Formula; Symmetry; Case; Method; Remark; Result
tetragonal silver indium ditelluride; I4̄2d, tetragonal; +2.25% axial strain in the [110] direction; PET-MAD-S 1.6 (machine-learned potential); -; "E_strain 2.123 meV/atom; σ (uniaxial, tension positive) 0.888 GPa"
orthorhombic VCrB₂; Amm2, orthorhombic; pressure: 10 GPa; SOGGA11; -; theoretical band gap 0.00 eV
trigonal CdCo₂O₃; P3m1, trigonal; -; HSE06; "not the ground state; without LO-TO splitting"; highest-frequency Γ mode without LO–TO splitting 580 cm^-1
trigonal Cd₃Zn₃S₂Te₄; P3m1, trigonal; -; PET-OMAD-S (machine-learned potential); -; "elastic modulus C44 16.25 GPa; ν (Hill average) 0.336; speed of sound (longitudinal, polycrystalline) 3.629 km s⁻¹; polycrystalline transverse sound velocity 1.806 km s⁻¹; θD from the mean sound velocity 198.9 K"
trigonal HfPtS₂Se₂; P3̄m1, trigonal; -; rVV10; -; lowest zone-centre optic mode frequency (negative when imaginary) 22.90 cm^-1
rhombohedral Cd₂Mg₃S₂Te₃; R3m, rhombohedral; biaxially strained by -1% in the (0001) plane; HSE06; -; "lattice parameter along the a axis 4.337 angstrom; lattice parameter c 54.59 angstrom; density 4.172 g/cm³; average nearest-neighbor distance 2.646 angstrom; smallest first-neighbour distance of tellurium 2.731 angstrom; longest Te bond length in the first coordination shell 2.792 angstrom"
Cu3Au-type Pt₃Cd; -; constrained to the Pt₃In lattice; r2SCAN; -; "average nearest-neighbor distance 2.838 angstrom; average distance from the Cd site to its 12 nearest neighbors 2.838 angstrom"
orthorhombic Mn₃Mo; Immm, orthorhombic; biaxially strained by -0.8% in the (001) plane; PBEsol; -; atomic volume 11.8 Å³ per atom
tetragonal Y₂AuAg₃; P4mm, tetragonal; -; PBEsol; -; mean density of states in a window of roughly ±0.2 eV centred on EF 0.389 states/eV per atom
tetragonal TiVRu₂Si₄; P4/mmm, tetragonal; -; HSE06; without LO-TO splitting; highest-frequency Γ mode without LO–TO splitting 390 cm^-1
rhombohedral In₆AlN₆Sb; R3m, rhombohedral; -; MACE-MPA-0 (machine-learned potential); without LO-TO splitting; highest-frequency Γ mode without LO–TO splitting 663 cm^-1
tetragonal BaAg₃Ge; I4mm, tetragonal; -; PET-OMAD-S (machine-learned potential); without LO-TO splitting; highest-frequency Γ mode without LO–TO splitting 189 cm^-1
monoclinic Ga₃AlNSb₃; Pm, monoclinic; -; r²SCAN+D4; -; E_f -0.10 eV per atom
TaMo3; Immm; -; HSE06; -; lowest zone-centre optic mode frequency (negative when imaginary) 168.9 cm^-1
monoclinic Be₃ZnSeTe₃; Pm, monoclinic; -; MVS; -; theoretical band gap 2.41 eV
monoclinic Ca₂O₂Br₂Cl; Cm, monoclinic; -; PBEsol; -; "mean density of states in a window of roughly ±0.4 eV centred on EF 0.364 states/eV per atom; Hill-averaged shear modulus GH 12.30 GPa; Hill Young's modulus EH 32.28 GPa; Γ-point frequency of the computational cell's topmost phonon branch 1070 cm^-1; ν (Hill average) 0.313; speed of sound (longitudinal, polycrystalline) 3.696 km s⁻¹"